TaMoO5 (C2/c) | DFT (HSE06) | energy gap Eg of the HSE06 starting point for one-shot GW 1.48 eV
Ba2Ti2Te5 (Pm) | DFT (r2SCAN) | theoretical Eg 0.0 eV
CoNiB (Fmmm), (101) surface | DFT (r2SCAN) | surface energy γ 2.6 J/m2
CaZnMnN2 (P3m1) | DFT (r2SCAN) | total magnetic moment per atom 0.0 Bohr magnetons per atom
BeP2N4 (I-42d) | hybrid DFT (HSE06) | E (HSE06) 454 GPa | shear modulus G 186.9 GPa | B 266 GPa
In2TeSe5 (P-3m1) | r²SCAN+rVV10 | density 5.90 g/cm3 | E_coh 3.07 eV per atom | density of states at the Fermi level 0.092 per eV per atom
Pd3Au5 (P-6m2) | a learned potential, quasi-harmonic to first order, on a structure that the potential relaxed and DFT didn't | thermal expansion coefficient along the c axis at room temperature from a machine-learned potential 9.2 ×10⁻⁶ K⁻¹
Sr2RuO5 (C2/c) | hybrid DFT (HSE06) | theoretical Eg 1.7 eV